Crystal  System  Method  Remark  Result
4H-silicon carbide  Mg–F defect pair (Mg_Si–Fᵢ), on the hexagonal site of Si, net spin 0 μB at charge -1 and 1 μB at charge -2, in a metastable form at charge -1  HISS  a lower electronic state was found; one charge is never the lowest (negative U); one vibration describes it poorly; such barriers missed their lab check, and real ones can be far lower  classical capture barrier from the configuration-coordinate curves (electron capture at charge -1) 2.32 eV
(0001)-oriented wurtzite Al₀.₆₇Sc₀.₃₃N between shorted (110)-oriented molybdenum electrodes  8 cation planes thick, ordered alloy with zigzag chains of the rarer cation, bcc Mo strained to fit the film, abrupt single-domain model, with Ru in place of the metal of the electrode's first plane at its top interface, polarized away from the top interface  RPBE on r2SCAN+rVV10 geometries  not checked against measurements; an electrode reconstructed  shift of the top interface's electron barrier from the unmodified interface's 0.48 eV